Calculated properties

Task: estimate the HSE06+D3 result for LiSbO2 in P21/m, monoclinic.
Answer: mean distance from the Sb site to its 3 nearest neighbours 2.042 Å

Q: What does r²SCAN give for Sb2RuFeO6 in Cm, monoclinic?
A: The mean distance from the Sb site to its 3 nearest neighbours is 2.036 Å.